{"formula": "gaseous WHCl4⁻", "case": "triplet, anion of: tetrachlorohydridotungsten", "xc": "ωB97X-D3(BJ)", "zero-point energy [eV]": 0.305, "lowest harmonic vibrational frequency [cm-1]": 52, "ω_max (harmonic) [cm-1]": 2114}
{"formula": "borophosphosilicate glass with three B and two P to 14 Si (modelled as Si28B6P4O75)", "case": "reaction P-O + HF → P-F + H-O of one molecule with one P-O bond, lowest found in a search over such bonds", "xc": "rev-vdW-DF2 on r²SCAN+rVV10 geometries", "remark": "the same calculation in r2SCAN+rVV10 missed its lab check on reaction energies; the glass is a bond-switching model", "energy of the product minus that of the free molecule plus the empty glass [eV]": -0.57}
{"formula": "Si(111), with one H on each top Si atom", "case": "etch step (*Si)3SiF + H2O(g) → (*Si)2SiF(OH) + *SiH (H2O breaking the Si-Si back bond), 1.15 nm² cell", "xc": "transition-state theory on ωB97M-V//r²SCAN+rVV10", "remark": "r2SCAN+rVV10 missed its lab check on barriers", "log10 of the reaction rate per free site (s⁻¹) from the gas at 1 Torr and 25 °C": -23.3, "log10 of the reaction rate per free site (s⁻¹) from the gas at 1 Torr and 250 °C": -12.3, "log10 of the reaction rate per free site (s⁻¹) from the gas at 1 Torr and 600 °C": -6.4, "log10 of the kinetic constant in s⁻¹ for the adsorbed molecule passing over the barrier at 25 °C": -17.2, "log10 of the kinetic constant in s⁻¹ for the adsorbed molecule passing over the barrier at 250 °C": -5.3}
{"formula": "amorphous SiO2 with 4.1×10¹⁴ OH/cm²", "case": "(cyclopentadienyl)tris(dimethylamido)hafnium adsorbed on a full inhibitor layer of butyltrihydroxysilane (bound by Si(nBu)(OH)3 + H* → SiC4H11O2* + H2O; 2.8 per nm²), less one molecule per cell,, 1.45 nm² cell, gas at 10 Pa", "xc": "transition-state theory on rev-vdW-DF2//r²SCAN+rVV10", "remark": "not checked against measurements; a better pose may have been missed; one patch of a glass that a learned potential made; the slab has a lower form; with estimated vibrations", "log10 θeq of the intact molecule at 250 °C, neglecting reactions": -9.2}
{"formula": "H_i in a-In-Ga-Zn-O (In:Ga:Zn = 3:2:1)", "case": "174-atom sample no. 3, Fermi level at the conduction band minimum, against ½H2", "xc": "DD-PBE0", "remark": "a learned potential made the glass; the activation energy is too high, to judge by measurements", "ΔEf(min) + ΔEm(long-range) for charge state +1 [eV]": 0.59}
{"formula": "zinc-blende SiGe", "sg": "F-43m", "case": "P on Ge's site next to a vacancy of Si, an ordered alloy, in its lowest form at each charge", "xc": "DD-r²SCAN", "remark": "not checked against measurements", "min eig(Pij), elastic dipole tensor, q = +1, EF − E_VBM = 0 (positive for expansion) [eV]": -13.6, "intermediate principal value of the force dipole tensor (elastic dipole, positive for dilation of the crystal) in the +1 charge state, EF at the valence band top [eV]": -13.6, "P_max(q = +1, EF = E_VBM), largest eigenvalue of the elastic dipole tensor (positive = expansion) [eV]": 5.6}
{"formula": "H-covered Si(001)-2×1", "case": "neutral C atom on Si's site, 2.36 nm² cell", "xc": "r²SCAN+rVV10", "mean C-host bond distance (C in the 6th atomic layer) [Å]": 2.01, "mean length of the C atom's bonds to the host (in the ninth atomic layer) [Å]": 2.01}
{"formula": "α-alumina", "sg": "R-3c", "case": "Ag interstitial (Ag_i)", "xc": "DD-RSH-CAM", "remark": "a lower state may be missing; the guest may have taken a host atom's site; the carriers may be the host's own; less sure for a partly filled d or f shell; the host's gap may be too wide; this method missed its lab check", "(3+/2+) level relative to the valence band maximum [eV]": 2.48, "(3+/2+) level's depth below the conduction band minimum [eV]": 7.50, "(2+/1+) level relative to the valence band maximum [eV]": 3.56, "(2+/1+) level's depth below the conduction band minimum [eV]": 6.42, "(1+/1−) level relative to the valence band maximum [eV]": 8.31, "(1+/1−) level's depth below the conduction band minimum [eV]": 1.67}
{"formula": "gaseous Y(MeCp)3", "case": "name: tris(methylcyclopentadienyl)yttrium", "xc": "binary-encounter-Bethe (BEB) theory on Hartree-Fock orbitals with an ωB97M-V threshold", "remark": "not checked against measurements; Hartree-Fock's electronic state may differ from DFT's", "total electron-impact ionization cross section at 50 eV [Å²]": 42.2, "total electron-impact ionization cross section at 70 eV [Å²]": 44.4, "total electron-impact ionization cross section at 100 eV [Å²]": 43.1, "total electron-impact ionization cross section at 200 eV [Å²]": 34.0, "total electron-impact ionization cross section at 500 eV [Å²]": 19.8, "total electron-impact ionization cross section at 1000 eV [Å²]": 12.0}
{"formula": "gas-phase reaction Cu(iPr-amd) → Cu(CH3) + CH3CH(CH3)NC(CH3)NCHCH3", "case": "iPr-amd: N,N'-diisopropylacetamidinate", "xc": "ωB97M(2)//PBE0-D3(BJ)", "remark": "the same calculation in ωB97M-V missed its lab check on main-group barriers; the saddle lies below the separated products", "ΔH‡(298 K), single step [kJ mol⁻¹]": 84.5}
{"formula": "(0001)-oriented hexagonal La2O3 with a hydroxylated surface carrying 10.0 OH sites per nm²", "case": "surface O atom (bonded to H and 3 La; 0.2 Å below the adsorbate-free surface's top heavy atom) beside the adsorbed product of the step O-H* + MoO2Cl2 → O-MoO2Cl* + HCl, coverage 0.83 per nm²", "xc": "r²SCAN on r²SCAN+rVV10 geometries", "remark": "one of several forms of this termination; the surface is metastable, as it has a lower form; the product may have lower forms", "ground-state Bader charge of O [e]": -1.36}
{"formula": "reaction Si(CH3)2(N(CH3)2)* → N(CH3)2* + Si(CH3)2* on W(110)", "xc": "rev-vdW-DF2", "TS N···Si distance (bond cleavage) [Å]": 2.84, "imaginary frequency of the transition state (magnitude, rigid slab) [cm-1]": 83, "Q_ads^TS (Bader, net) [e]": -0.57, "ZPE difference between transition state and initial state [eV]": -0.08}
{"formula": "1T-tantalum carbosulfide", "case": "r2SCAN structure", "xc": "DFT-HSE06", "remark": "without dispersion, so weakly bound layers or chains may lie too far apart", "(ρ₀λ)_a, constant mean free path [×10⁻¹⁶ Ω m²]": 13.5, "product of bulk resistivity and electron mean free path for current along c, with constant mean free path [×10⁻¹⁶ Ω m²]": 575, "ρλ (constant λ, from direction-averaged σ) [×10⁻¹⁶ Ω m²]": 20.1}
{"formula": "[In(C7H6N2)(H2O)5]³⁺(aq)", "case": "octahedral, singlet, ligand bound by 1 ring N, protonated at ring N; ligand, in any protonation state: benzimidazole", "xc": "ωB97M-V/SMD//B3LYP-D4 with 12 explicit outer waters", "Σq_IAO(outer H2O) [e]": 0.76}
{"formula": "zinc-blende boron phosphide", "sg": "F-43m", "case": "Sb at the B position (SbB), charge +2, no free-carrier scattering, 1e20 defects/cm³", "xc": "HSE06 (partly with r²SCAN force constants) + T-matrix and Boltzmann transport", "remark": "the same calculation in r2SCAN missed its lab check on dopants that give free carriers; from a small supercell, whose images affect the defect strongly", "mean inverse phonon lifetime at 1.5 THz from defect-induced force-constant changes alone [ns⁻¹]": 0.027, "mean inverse phonon lifetime at 2 THz from defect-induced force-constant changes alone [ns⁻¹]": 0.089, "mean inverse phonon lifetime at 3 THz from defect-induced force-constant changes alone [ns⁻¹]": 0.51, "mean inverse phonon lifetime at 4 THz from defect-induced force-constant changes alone [ns⁻¹]": 2.0, "mean inverse phonon lifetime at 6 THz from defect-induced force-constant changes alone [ns⁻¹]": 29, "mean inverse phonon lifetime at 8 THz from defect-induced force-constant changes alone [ns⁻¹]": 120}
{"formula": "two-atom system of uncharged B and Pd in free space", "case": "lowest electronic state found, classical scattering by the repulsive part of the potential, by centre-of-mass energy", "xc": "scalar-relativistic CCSD(T)", "remark": "not checked against measurements; less sure, as one determinant describes the pair poorly", "momentum-transport cross section for collisions at 100 eV [Å²]": 2.28, "momentum-transport cross section for collisions at 300 eV [Å²]": 1.37, "momentum-transport cross section for collisions at 1000 eV [Å²]": 0.630, "momentum-transport cross section for collisions at 3000 eV [Å²]": 0.273}
{"formula": "gaseous TaF4(SMe)", "case": "name: tetrafluoro(methanethiolato)tantalum", "xc": "ωB97M-V//ωB97X-D3(BJ)", "cation energy change on optimisation from the neutral molecule's geometry [eV]": -0.90, "anion relaxation energy (E_relaxed − E_neutral geometry) [eV]": -0.47}
{"formula": "F_O in amorphous In-Ga-Zn-O (In:Ga:Zn = 2:3:1)", "case": "at an O site originally bonded to Ga at 1.86 Å, Ga at 2.06 Å, In at 2.20 Å, In at 2.23 Å, Fermi level at the conduction band minimum, against ½F2 and ½O2", "xc": "HSE06 (relaxed in HSE06)", "remark": "a learned potential made the glass; not checked against measurements; one site in one model; includes a lasting rearrangement of the glass", "E^f (q = -1) [eV]": 0.86}
{"formula": "the gas-phase dissociative ionization e⁻ + TeO2 → TeO + O⁺ + 2 e⁻", "xc": "r²SCAN-D4//ωB97X-D3(BJ)", "remark": "not checked against measurements", "thermochemical reaction threshold ΔE(0 K) [eV]": 17.45}
{"formula": "magnesium oxide", "case": "P at the O position (PO), neutral, 1 unpaired electron, 1e20 defects/cm³", "xc": "HSE06 (partly with r²SCAN force constants) + T-matrix and Boltzmann transport", "remark": "the same calculation in r2SCAN missed its lab check; leaves out scattering by the defect's spin or reorientation; the change in the bonds probably reaches beyond the atoms calculated", "mean phonon-defect scattering rate at 2 THz (mass perturbation only) [ns⁻¹]": 0.034, "mean phonon-defect scattering rate at 3 THz (mass perturbation only) [ns⁻¹]": 0.18, "mean phonon-defect scattering rate at 4 THz (mass perturbation only) [ns⁻¹]": 0.60, "mean phonon-defect scattering rate at 6 THz (mass perturbation only) [ns⁻¹]": 3.7, "mean phonon-defect scattering rate at 8 THz (mass perturbation only) [ns⁻¹]": 8.7, "mean phonon-defect scattering rate at 12 THz (mass perturbation only) [ns⁻¹]": 20}
{"formula": "a-In2O3", "case": "reaction In-O + H2O → In-OH + H-O of one molecule with one In-O bond, at one 2.23 Å bond picked as typical, with the attacked In bonded to 6 O, and the leaving O to 4 In at angles of 101°, 103° and 114° to the bond", "xc": "transition-state theory on r²SCAN+rVV10", "remark": "not checked against measurements; a learned potential made the glass; other bonds change too; includes the molecule's move from another atom, where it may react more easily; rough, as the saddle's unstable mode wasn't resolved; no tunnelling or back reaction", "log₁₀(k0/s⁻¹) at 25 °C, with the zero-point term absorbed into the prefactor k0": 12.8, "log₁₀(k0/s⁻¹) at 400 °C, with the zero-point term absorbed into the prefactor k0": 12.7, "log₁₀(k0/s⁻¹) at 900 °C, with the zero-point term absorbed into the prefactor k0": 12.6}
{"formula": "reaction Ta((CH3)3CN)(N(CH3)2)(NH2)* → Ta((CH3)3CN)(NH2)* + N(CH3)2* on N-terminated ε-TaN(10-11)", "xc": "harmonic transition-state theory on r²SCAN+rVV10//rev-vdW-DF2", "remark": "the same calculation in rev-vdW-DF2 missed its lab check on barriers", "log10(kf/s⁻¹) at 200 °C": 2.0, "log10(kf/s⁻¹) at 300 °C": 3.8, "log10(kf/s⁻¹) at 400 °C": 5.1, "log10 of the reverse rate constant in s⁻¹ at 300 °C, per site at unit coverages": 3.2}
{"formula": "Al(CH3CH(CH2)CH3)2 adsorbed on Al/Ni-terminated NiAl(110)", "xc": "rev-vdW-DF2", "remark": "this method missed its lab check", "formation energy E_f with respect to solid aluminum and gaseous CH4 and H2 [eV]": 3.69}
{"formula": "InGaZnO4 (amorphous, low density, 5.24 g/cm³)", "case": "O atom (bonded to 2 Ga and 1 Zn; 2.88 Å from the defect) at an O vacancy holding two H (charge +2; as one H on metal and a hydroxyl; the missing O was bonded to 2 In and 1 Ga; nearest metals Ga at 1.8 Å, In at 2.3 Å, In at 2.4 Å, Ga at 3.2 Å and In at 3.4 Å)", "xc": "DFT-r2SCAN", "remark": "such values missed their lab check; a learned potential made the glass", "¹⁷O C_Q [MHz]": 5.47, "η (EFG)": 0.60}
{"formula": "the reaction Ir(CH2CHCH2)(CO)3* → Ir(CH2CHCH2)(CO)2* + CO* on Ir(111)", "xc": "harmonic transition-state theory on RPBE//rev-vdW-DF2", "remark": "it probably has a faster way to split", "log10 of the reverse rate constant in s⁻¹ at 300 °C, per site at unit coverages": 2.8, "log10 of the reaction probability per gas-surface collision at 300 °C": 0.0}
{"formula": "amorphous Ta2O5 with 4.7 OH per nm²", "case": "tetrakis(dimethylamido)hafnium adsorbed on a full inhibitor layer of acetic acid (bound by AcOH + OH* → C2H3O2* + H2O; 3.9 per nm²), less one molecule per cell,, 1.27 nm² cell", "xc": "transition-state theory on optB88-vdW//r²SCAN+rVV10", "remark": "not checked against measurements; one patch of a glass that a learned potential made; the slab has a lower form; with estimated vibrations", "Arrhenius desorption activation energy of the intact molecule at 250 °C [eV]": 1.44, "log10(k_des/s⁻¹) for molecular desorption at 150 °C": 6.6, "log10(k_des/s⁻¹) for molecular desorption at 250 °C": 9.8, "log10(k_des/s⁻¹) for molecular desorption at 350 °C": 12.1}
{"formula": "titanium atom in place of scandium at the Σ5 [001](210) symmetric tilt grain boundary in L12 Al3Sc", "case": "most stable site, one solute atom per 1.12 nm²", "xc": "DFT-r2SCAN", "distance from the Ti solute to the nearest Al atom [Å]": 2.75, "Voronoi atomic volume of segregated Ti [Å³]": 17.1}
{"formula": "gas-phase reaction GaCl2(iPr-amd) → GaCl2 + iPr-amd", "case": "iPr-amd: N,N'-diisopropylacetamidinato", "xc": "a collision-limit estimate on CCSD(T)//PBE0-D3(BJ)", "remark": "not checked against measurements", "upper-bound log10 k(p→∞) at 200 °C, with k in s⁻¹": -26.8, "upper-bound log10 k(p→∞) at 300 °C, with k in s⁻¹": -18.5, "upper-bound log10 k(p→∞) at 400 °C, with k in s⁻¹": -12.7}
{"formula": "a-HfO2 with OH coverage of 6.7 nm⁻²", "case": "O atom (bonded to H and C, and to Hf of the surface) of intact adsorbed CF3COOH, coverage 0.84 per nm²", "xc": "r²SCAN on r²SCAN+rVV10 geometries", "remark": "one small patch, and a learned potential made the glass; at best metastable, as a reacted form is lower; a bond of the surface opens", "ground-state Bader charge of O [e]": -1.18, "q_Bader(O) with the core hole (hole charge included) [e]": -0.89, "gain in QTAIM electron population of the adsorbate due to the core hole (exaggerates the charge transfer)": 0.25}
{"formula": "YAl3N4", "sg": "Cm", "case": "Ni at the Al position (NiAl), an ordered alloy, on the 2a site with 4 N neighbours at a mean 1.96 Å", "xc": "DFT-r2SCAN", "unpaired electron number in the q = +3 state": 0.0, "unpaired electron number in the q = 0 state": 3, "unpaired electron number in the q = -1 state": 2, "unpaired electron number in the q = -2 state": 1, "Ni local moment for q = 0 (PAW sphere) [μ_B]": 1.71, "Ni local moment for q = -1 (PAW sphere) [μ_B]": 1.50}
{"formula": "non-crystalline In–Ga–Zn oxide with [In]:[Ga]:[Zn] = 2:1:2", "case": "O atom (neighbours Ga at 1.81 Å (which has 4 O), Ga at 1.85 Å (4 O), Zn at 1.95 Å (4 O)), defect-free, quenched sample 1, 1 eV broadening, energy scale calibrated to ZnO's measured peak", "xc": "r²SCAN with half a core hole", "remark": "not checked against measurements; a learned potential made the glass", "O K-edge absorption intensity at the top of peak 1 of 2 (as a cross section) [Mb]": 1.20, "O K-edge XAS intensity at the top of peak 2 of 2 (as a cross section) [Mb]": 0.64}
{"formula": "near-interface Si dangling bond with two C and one N back-bonds at nitrided SiO2 on 4H-SiC(11-20)", "case": "d = 0.7 Å into 4H-SiC from interface 2", "xc": "DFT-r2SCAN", "remark": "one site in one model; the same calculation in HSE06 failed its lab check", "thermodynamic transition level ε(+1/0) relative to the 4H-SiC valence band maximum [eV]": 0.93, "thermodynamic transition level ε(0/-1) relative to the 4H-SiC valence band maximum [eV]": 2.37}